First-principles data

r2SCAN predicts that rock-salt ThN (Fm-3m) has a formation enthalpy of -1.73 eV per atom. In the lab, it shows a formation enthalpy of -391.2 kJ/mol (298 K).
r2SCAN gives CGa₂Ta₃ (P4₁32) a formation enthalpy of -0.45 eV per atom.
r²SCAN+U gives MnO₄Rb₃ (C2) a formation enthalpy of -1.74 eV per atom.
r²SCAN+rVV10 predicts that Bi₂HgSn (R-3m) has a formation enthalpy of 0.10 eV per atom.